HSE06 ΔSCF on r²SCAN+rVV10 geometries run on bare GaN(10-10), surface Ga atom (bonded to 3 N, and to Cl of the adsorbate; level with the adsorbate-free surface's top heavy atom; one of 2 alike) beside intact adsorbed AlCl3, coverage 1.01 per nm² (remark: its lab check passed, but had no case like this; its calibration, in a metal, may not carry over; at best metastable, as a reacted form is lower) finished: core-level Ga 2p3/2 binding energy (from the vacuum level of the adsorbate-free surface, calibrated to one measured line) = 1121.85 eV
HSE06 ΔSCF on r²SCAN+rVV10 geometries run on hydroxyl-terminated beta-Ga2O3 (010) surface carrying 5.8 OH/nm² at terminal sites and 5.8 OH/nm² at bridging sites, surface Ga atom (bonded to 5 O, and to O of the adsorbate; 1.8 Å below the adsorbate-free surface's top heavy atom) beside the adsorbed product of the step O-GaMe2* + O3 → O-GaMe(OOOMe)* (earlier: GaMe3 binds at O-H and loses Me as CH4), coverage 0.73 per nm² (remark: its lab check passed, but had no case like this; its calibration, in a metal, may not carry over; the product may have lower forms) finished: core-level Ga 2p3/2 binding energy (from the vacuum level of the adsorbate-free surface, calibrated to one measured line) = 1122.51 eV